Q: What does r²SCAN+rVV10 give for tetragonal intermetallic ScTiAg4Al2 [#123]?
A: The E_f is -0.2 eV per atom.

Q: What does PET-MAD-S 1.6 (machine-learned potential) give for monoclinic Sc2ZnGeN4 [#6]?
A: The E_f is -1.1 eV per atom.

Q: What does r²SCAN+SOC give for orthorhombic intermetallic Ta2PtPd [#38]?
A: The E_f is -0.4 eV per atom.

Task: estimate the LDA result for cubic barium zinc oxide (Ba3ZnO) [#221].
Answer: E_f -1.1 eV per atom

Q: What does optB88-vdW give for orthorhombic strontium silver indium germanide (SrAg2InGe) [#44] (remark: doubtful: it includes the strain energy of another functional's geometry)?
A: The E_f is -0.3 eV per atom.

Q: What does HSE06 give for TaNb2C3 [P-62c]?
A: The E_f is -0.2 eV per atom.

Q: What does r²SCAN+rVV10 give for tetragonal intermetallic Cu4AgAl5 [#123]?
A: The E_f is -0.1 eV per atom.

Task: estimate the LDA+SOC result for trigonal intermetallic BaSr2Bi2 [#164] (remark: doubtful: it includes the strain energy of another functional's geometry).
Answer: E_f -0.9 eV per atom

Task: estimate the r²SCAN+D3(BJ) result for tetragonal Ca2LiPO [#123].
Answer: E_f -2.0 eV per atom

Task: estimate the PET-MAD-S 1.6 (machine-learned potential) result for TaIrSi [F-43m].
Answer: E_f -0.8 eV per atom

Q: What does MS-B86bl give for rhombohedral ordered Cd0.4Hg0.6Te [#160]?
A: The E_f is -0.3 eV per atom.

Task: estimate the MACE-MPA-0 (machine-learned potential) result for trigonal Mg3Sn3Se5Te [#156].
Answer: E_f -0.7 eV per atom

Task: estimate the LDA result for Zr2GeAsTe2 [P-4m2].
Answer: E_f -0.9 eV per atom

Task: estimate the PBEsol result for rhombohedral Zn3Cd2S3Te2 [#160].
Answer: E_f -0.5 eV per atom

Q: What does PET-OMAD-S (machine-learned potential) give for rhombohedral ordered Si0.4Ge0.6 [#160]?
A: The E_f is 0.0 eV per atom.

Q: What does MS2 give for rhombohedral Ga7N3As4 [#146] (remark: doubtful: it includes the strain energy of another functional's geometry)?
A: The E_f is -0.2 eV per atom.

Q: What does PBEsol give for orthorhombic In2AlGaNAs3 [#25]?
A: The E_f is -0.1 eV per atom.

Q: What does r²SCAN give for tetragonal intermetallic HfPd2Ni [#139]?
A: The E_f is -0.6 eV per atom.

Q: What does PBEsol give for trigonal K2TeO3 [#150]?
A: The E_f is -1.5 eV per atom.

Q: What does r²SCAN give for cubic MgSO4 [#216]?
A: The E_f is -2.1 eV per atom.
Measurements on MgSO4 (orthorhombic) find a formation enthalpy of -1284.9 kJ/mol, or -2.2195 eV/atom (298 K).

Q: What does SevenNet-l3i5 (machine-learned potential) give for rhombohedral In4CdSb4Se [#160]?
A: The E_f is -0.2 eV per atom.

Task: estimate the PET-OMat-S (machine-learned potential) result for cubic vanadium cobalt silicide (VCoSi) [#216].
Answer: E_f -0.5 eV per atom

Q: What does r²SCAN+SOC give for tetragonal intermetallic LaIr2Al2 [#139]?
A: The E_f is -0.9 eV per atom.

Task: estimate the PBEsol result for rhombohedral potassium iridium sulfide (KIrS2) [#166].
Answer: E_f -0.8 eV per atom

Q: What does PET-OMat-S (machine-learned potential) give for V2WB6 [R-3m]?
A: The E_f is -0.5 eV per atom.

Task: estimate the vdW-DF-cx result for VMo2N3 [R32] (remark: doubtful: it includes the strain energy of another functional's geometry).
Answer: E_f -1.1 eV per atom

Q: What does revTPSS give for monoclinic Al2GaInP2Sb2 [#3]?
A: The E_f is -0.2 eV per atom.

Task: estimate the r²SCAN result for orthorhombic intermetallic LaAuZn2Sn [#44].
Answer: E_f -0.6 eV per atom

Q: What does PBEsol give for tetragonal ordered Fe3Sn0.5Si0.5 [#123]?
A: The E_f is -0.1 eV per atom.

Task: estimate the LDA result for cubic intermetallic MgTlBi [#216].
Answer: E_f -0.1 eV per atom

Task: estimate the PBEsol result for orthorhombic hafnium vanadium silicide (HfV2Si6) [#21].
Answer: E_f -0.5 eV per atom

Task: estimate the optPBE-vdW result for Mo3Ge [P4/mmm].
Answer: E_f 0.2 eV per atom
When Mo3Ge (Pm-3n) is measured, the formation enthalpy is -21 kJ/mol.